DFT results

According to DFT-PBE, a neutral Ge-site vacancy (V_Ge) in a sheet of GeS2 (supercell size: 36 atoms, chemical potential limit: S-rich) has an E_form of 3.81 eV.
According to DFT-PBEsol, the neutral Zr self-interstitial (Zr_i) in Hf3ZrO8 (space group I-42m, No. 121) (24-atom simulation cell, with respect to the elemental phases) has an E_form of 3.19 eV.
At the SevenNet-l3i5+D3(BJ) (machine-learned potential) level, a neutral Mg-site vacancy (V_Mg) in MgCdS2 (space group P3m1, No. 156) (36-atom simulation cell, with respect to the elemental phases) shows an E_form of 4.82 eV.
At the MACE-MPA-0 (machine-learned potential) level, a neutral O-site vacancy (V_O) (site 6 of 6) in CdZn5O6 (space group P3m1, No. 156) (36-atom simulation cell, with respect to the elemental phases) shows an E_form of 4.35 eV.
At the MACE-MPA-0 (machine-learned potential) level, neutral antisite P on the In sublattice (P_In) (next to 4 As) in In3PAs2 (space group P3m1, No. 156) (24-atom simulation cell, with respect to the elemental phases) shows an E_form of 1.87 eV.
At the PET-OMat-S (machine-learned potential) level, a neutral Si-site vacancy (V_Si) (site 4 of 4) in SnSi4C5 (space group P3m1, No. 156) (30-atom simulation cell, with respect to the elemental phases) shows an E_form of 7.18 eV.
At the DFT (LDA) level, a neutral N-site vacancy (V_N) in Mg3ZnN (space group R-3m, No. 166) (40-atom simulation cell, with respect to the elemental phases) (remark: doubtful: it includes the strain energy of another functional's geometry) shows an E_form of 2.18 eV.
According to MACE-MPA-0 (machine-learned potential), a neutral Mg-site vacancy (V_Mg) in MgZn3O4 (space group Pm-3m, No. 221) (32-atom simulation cell, with respect to the elemental phases) has an E_form of 6.03 eV.
At the MACE-MPA-0+D3(BJ) (machine-learned potential) level, neutral antisite W on the Mo sublattice (W_Mo) in WMoS4 (space group P-3m1, No. 164) (48-atom simulation cell, with respect to the elemental phases) shows an E_form of 0.11 eV.
At the DFT (r2SCAN) level, neutral antisite Si on the Ge sublattice (Si_Ge) in Ir4SiGe3 (space group R3, No. 146) (32-atom simulation cell, with respect to the elemental phases) shows an E_form of -0.92 eV.
At the DFT (r2SCAN) level, a neutral P-site vacancy (V_P) (site 6 of 6) in TaNbP2 (space group Cm, No. 8) (36-atom simulation cell, with respect to the elemental phases) shows an E_form of 4.41 eV.
According to DFT-PBEsol, a neutral Se-site vacancy (V_Se) in La2O2Se (space group P-3m1, No. 164) (30-atom simulation cell, with respect to the elemental phases) has an E_form of 4.58 eV.
At the DFT (LDA) level, a neutral Si-on-Hf antisite in HfSiO4 (space group I-4m2) (under +1% of biaxial strain in the (001) plane (on the ordered crystal's own axes), 24-atom cell, from the pure elements) (remark: doubtful: it includes the strain energy of another functional's geometry) shows an E_form of 3.35 eV.
According to DFT-PBE, a neutral Ga-site vacancy (V_Ga) (site 1 of 2) in YGa2N3 (space group P3m1, No. 156) (24-atom simulation cell, with respect to the elemental phases) has an E_form of 6.42 eV.
At the DFT-PBE level, a neutral P-site vacancy (V_P) in Al4SbPAs2 (space group Pm, No. 6) (32-atom simulation cell, with respect to the elemental phases) shows an E_form of 4.15 eV.
According to DFT-PBEsol, a neutral P-site vacancy (V_P) in InAlPSb (space group R3m, No. 160) (28-atom simulation cell, with respect to the elemental phases) has an E_form of 2.65 eV.